Simulation summary

compound  space group  theory  lightness (L*)  a* value  CIELAB b* (+ yellow, − blue)  C* value in CIELAB color space
Ca2Ir2Ga3Al  #8  r²SCAN  78  3  9  10